Task: estimate the r2SCAN+DMFT at 600 K with a fixed double counting result for Co6MoTa (P-6m2, #187) (double counting: fixed, kelvin: 600).
Answer: magnetic ions' share of the states at the poorer edge of the gap by DMFT, taken as 0 if there is no gap or a wide band sets it 0.00 %

Q: What does DFT-r2SCAN give for SrNiH6 (R-3m)?
A: The bulk modulus is 40 GPa.